Crystal  Symmetry  System  Method  e-ph resistivity at 300 K (I ∥ ab) [μΩ·cm]  Phonon-limited resistivity along the c axis at 300 K [μΩ·cm]  λ_ep  Electron mean free path (EMFP) at 300 K [nm]
HfTiCN  R3m  on the lattice of VTiCN  r²SCAN  7.390  7.017  0.387  12.76